Calculated properties

Calculations on the reaction Al* + THF(g) → Al(THF)* at the added Al atom (originally bonded to 5 F) on α-AlF3(01-12) decorated with a single added AlF3 unit (1.92 nm² surface cell) with HSE06-D3(BJ)//r2SCAN+rVV10 (remark: not checked against measurements; a state may be metastable) yield a reaction energy of ligand uptake of -0.97 eV.